| formula | space group | system | functional | result |
|---|---|---|---|---|
| sodium tin antimonide NaSnSb | P63mc | on the lattice of NaGeSb | DFT-r2SCAN | calculated direct gap Eg,dir 1.634 eV |
| BaSbAsO6 | P312 | - | DD-RSH-CAM | calculated direct gap Eg,dir 6.863 eV |
| barium lanthanum niobium oxide Ba2LaNbO6 | C2/m | -1.5% uniaxial strain along [010] | DFT-HSE06 | calculated direct gap Eg,dir 4.745 eV; strain-induced change in total energy 1.814 meV per atom; σ_uniaxial (tensile > 0) -2.239 GPa |
| K2CO3 | P21/m | - | DFT-HSE06 | calculated direct gap Eg,dir 5.553 eV |
| ordered MgSb0.5As1.5 | Cmc21 | at 0.5 GPa | DFT-HSE06 | calculated direct gap Eg,dir 1.380 eV |
| C10H8Br2Cl2N2Pt | P-1 | - | N12-SX | calculated direct gap Eg,dir 3.089 eV |
| ordered In0.5Al0.5Cl3 | C2 | +1.5% uniaxial strain along [100], other dimensions held | HSE06+D3 | calculated direct gap Eg,dir 5.362 eV; median of the energy distribution of optical transitions 10.98 eV; strain-induced change in total energy 0.764 meV per atom; σ_uniaxial (tensile > 0) 0.783 GPa |
| hafnium tin sulfide HfSn2S6 | - | sheet, +2.4% biaxial strain in its plane | HSE06@PBE | calculated direct gap Eg,dir 2.286 eV |